Simulation summary

A Zn atom (bonded to 4 O at 1.96 to 2.08 Å) in low-density amorphous structure of InGaZnO4 at 5.24 grams per cubic centimetre (defect-free quenched configuration #8) was studied in r2SCAN (remark: such values missed their lab check; a learned potential made the glass), where its quadrupole coupling C_Q of ⁶⁷Zn equals 23.3 MHz and its field-gradient asymmetry η equals 0.14.